First-principles data

Crystal, Space group, Case, Theory, Quadrupole coupling eQVzz/h of ²⁷Al [MHz], Net spin on the atom (in its Voronoi cell) [electrons]
wurtzite AlN, P63mc, "silicon dopant on an aluminum site next to a lithium dopant on an aluminum site (SiAl–LiAl), charge 0, spin 1/2, about C1 symmetry, nucleus: Al with 4 N at 1.87 to 1.91 Å, 1.89 Å from the atom with the most spin, the higher in isotropic coupling's size of 2 such", PBEsol on HSE06 geometries, 4.79, -0.001
θ-Al2O3, C2/m, "Ga on Al's site next to a vacancy of Al, charge -2, spin 1/2, on the Al site with 4 O at a mean 1.77 Å and the Al site with 4 O at a mean 1.77 Å, about C1 symmetry, nucleus: Al with 6 O at 1.84 to 2.05 Å, 1.89 Å from the atom with the most spin", PBEsol on HSE06 geometries, 4.06, -0.004